DFT results

[r2SCAN meta-GGA] CdPb₂STe₂ (No. 164), (10-10) face, 11.3 Å film: electron affinity = 4.17 eV
[HSEsol] Al₈PAs₃Sb₄ (No. 6), neutral vacancy on the Al sublattice (VAl) (site 5 of 8), 32-atom cell: calculated gap between filled and empty levels = 0.000 eV
[r²SCAN+rVV10] PtNiO₃ (No. 148), (11-20) face, 5.1 Å film (remark: not the ground state; doubtful: it includes the strain energy of another functional's geometry): surface energy = 1.99 J/m²
[r²SCAN+SOC] WNbTa₂S₈ (No. 156), neutral vacancy on the Nb sublattice (VNb), 48-atom cell, from the pure elements (remark: doubtful: it includes the strain energy of another functional's geometry): formation energy = 5.96 eV
[r2SCAN meta-GGA] MoTaSi, (010) film, about 12 Å thick ({100} on the underlying tetragonal axes), with Ti for the outermost Ta (remark: doubtful): work function = 3.90 eV
[HSE06 hybrid DFT] Tl₂AgAsSe₄ (No. 1), Pb atom occupying an Ag lattice site (PbAg), 1 in 4: calculated gap between filled and empty levels = 0.000 eV
[DFT (PBEsol)] stannite-type SnHgCu₂Te₄, Rh atom occupying a Sn lattice site (RhSn), 1 in 4: calculated gap between filled and empty levels = 0.000 eV
[HSE06 hybrid DFT] SrCa2Zn2, (100) film, about 9 Å thick (on the ordered crystal's own axes), with Mg for the outermost Ca: work function = 3.02 eV